Computed values

1. cubic Rb2MnHgF6 (space group Fm-3m, no. 225): PBEsol net magnetic moment 0.48 μB per atom